Simulation summary

With r2SCAN+rVV10, we obtain for K2C6Te (P-3m1) a mass density of 2.87 g/cm³, a cohesive energy Ec of 5.89 eV per atom and a Fermi-level density of states of 0.319 per eV per atom. Calculations on Rb₂GeCl₆ (Fm3̄m, cubic) with r2SCAN+rVV10 yield a mass density of 3.20 g/cm³, a formation energy with respect to competing phases of -52 meV/atom and a cohesive energy Ec of 3.22 eV per atom. In experiments on Y2WO6 (P21/m), the density is 6630 kg/m³. Calculations on Y2WO6 (P2/c) with r2SCAN+rVV10 yield a mass density of 6.85 g/cm³, a formation energy with respect to competing phases of -69 meV/atom and a cohesive energy Ec of 7.17 eV per atom. Calculations on K3Be2ZnSb3 (P-6m2) with DFT-r2SCAN yield a mass density of 3.58 g/cm³, a formation energy with respect to competing phases of 43 meV/atom and a cohesive energy Ec of 2.53 eV per atom.